GaAl3P4 (P-43m), Sb on Ga's site, an ordered alloy / DD-RSH-CAM / nearest-neighbour Sb–P distance, charge state -1 2.58 Å / distance of the Sb atom from the lattice site, charge -1 0.71 Å